| Compound | Symmetry | Theory | Result |
|---|---|---|---|
| lithium iron(III) pyrophosphate (LiFeP2O7) | C2 | r2SCAN+U | mean Bader charge (Li) 0.93 e; mean Bader charge (Fe) 2.07 e; mean Bader charge (P) 3.90 e; mean Bader charge (O) -1.54 e |
| Ba2AgO2Br | R-3m | r2SCAN+rVV10 | mean Bader charge (Ag) 0.34 e; mean Bader charge (Ba) 1.52 e; mean Bader charge (O) -1.29 e; mean Bader charge (Br) -0.80 e |
| Li3BaMnN3 | R-3 | DFT-r2SCAN | mean Bader charge (Li) 0.87 e; mean Bader charge (Ba) 1.38 e; mean Bader charge (Mn) 1.17 e; mean Bader charge (N) -1.71 e |
| V5Pr4Si4O22 | P-1 | r2SCAN+U | mean Bader charge (Pr) 2.29 e; mean Bader charge (V) 2.02 e; mean Bader charge (Si) 3.33 e; mean Bader charge (O) -1.48 e |